Simulation summary

## Hf4 P1 S5 in C2/m, no. 12
r2SCAN meta-GGA results
Bader partial charge averaged over Hf sites: 2.02 e
Bader partial charge averaged over P sites: -1.99 e
Bader partial charge averaged over S sites: -1.21 e

## Ga1 Ru2 Y5 in I4/mcm, no. 140
r2SCAN meta-GGA results
Bader partial charge averaged over Y sites: 1.37 e
Bader partial charge averaged over Ru sites: -2.31 e
Bader partial charge averaged over Ga sites: -2.21 e